First-principles data

With DFT (r2SCAN), we obtain for Ca2ScAsO6 (R-3) a total (electronic + ionic) dielectric constant of 27.2.
With PBEsol with the coupling to phonons, we obtain for antiperovskite Ni3CdN a linear specific heat coefficient of 12.08 mJ/(mol K²).
With r2SCAN+rVV10, we obtain for K2Ti3O7 (Aem2) a net spin moment of 0.00 Bohr magnetons per atom.
With r2SCAN+rVV10, we obtain for TaPtTe5 (Cmcm) a formation energy of -0.39 eV atom⁻¹.
Calculations on LuCuS2 (P21/c) with r2SCAN+rVV10 yield a frequency of the lowest-lying optic mode at the zone centre of 67 cm⁻¹ and a highest zone-centre vibrational frequency including the LO shift of 345 cm⁻¹.
Calculations on BiBO3 (Pnma) with DFT (r2SCAN) yield a ρ_calc of 7.38 g cm⁻³ and a cohesive energy per atom of 5.34 eV atom⁻¹.
With DFT (r2SCAN), we obtain for NbPd2Pt (I4/mmm) an average volume per atom of 15.4 Å^3/atom.
With DFT (r2SCAN), we obtain for Li4TiGeO6 (Cm) an orientationally averaged coefficient of linear thermal expansion αL at 300 K from fully quasiharmonic r²SCAN calculations of 14.8 ppm/°C and a degree of cancellation of the positive thermal expansivity contribution by negative-γ phonon modes at T = 300 K (r2SCAN meta-GGA) of 0.0 %.
Calculations on LaCu2Al2 (I4/mmm) with DFT-PBEsol yield an average volume per atom of 18.2 Å^3/atom.
Calculations on Hg3S2I2 (Imma) with r2SCAN+rVV10 yield a formation energy of -0.29 eV atom⁻¹.
Calculations on Na5PS4Br2 (Amm2) with r2SCAN+rVV10 yield a frequency of the lowest-lying optic mode at the zone centre of 54 cm⁻¹, a highest zone-centre vibrational frequency including the LO shift of 566 cm⁻¹ and a mean infrared-active phonon frequency of 118 cm⁻¹.
With hybrid DFT (HSE06), we obtain for CuBe2BS4 (P-421m) a calculated smallest valence-to-conduction band separation at the same k-point of 3.43 eV.
Calculations on SiS4 (I-42d) with r2SCAN+rVV10 yield a formation energy of -0.31 eV atom⁻¹.
Calculations on LiAu3Al4Ge (Imm2) (wavelength: 633, thickness: 10) with PBEsol, from the optical spectrum yield a plasma frequency ωp of the free electrons of 6.05 eV.
Calculations on KLuO2 (R-3m) with DFT (r2SCAN) yield an average volume per atom of 15.2 Å^3/atom.
With DFT (r2SCAN), we obtain for LiAlH4 (Cmmm) an elastic shear modulus of 31 GPa and a Young modulus of 73 GPa.